DFT results

## bare TiN(100) slab, reaction C4H10N* + H2 → BuNH2 + H* at a full inhibitor layer of butylamine (bound by BuNH2 → C4H10N* + ½ H2; 5.6 per nm²), surface cell area 1.78 nm², p = 10 Pa
transition-state theory on r2SCAN+rVV10 results
remark: this method missed its lab check on layers' densities and losses; with estimated vibrations
log10(net TOF / s⁻¹) at 150 °C, without competing reactions: -11.4
log10(net TOF / s⁻¹) at 250 °C, without competing reactions: -7.6
log10(net TOF / s⁻¹) at 350 °C, without competing reactions: -5.2
log10(net TOF / s⁻¹) at 450 °C, without competing reactions: -3.4

## clean (110) surface of tungsten, reaction Hf(NMe2)4 → C8H23HfN4* + H* (by C-H scission; Hf(NMe2)4 = tetrakis(dimethylamido)hafnium) at a full inhibitor layer of phenol (bound by phenol → C6H5O* + ½ H2; 2.7 per nm²), less one molecule per cell,, surface cell area 1.48 nm², p = 10 Pa
transition-state theory on rev-vdW-DF2//r2SCAN+rVV10 results
remark: not checked against measurements; an unconfirmed saddle; assumes that the H is carried off; its electronic state is in doubt; with estimated vibrations
log10(net TOF / s⁻¹) at 150 °C, without competing reactions: -2.7
log10(net TOF / s⁻¹) at 250 °C, without competing reactions: -3.5
log10(net TOF / s⁻¹) at 350 °C, without competing reactions: -4.0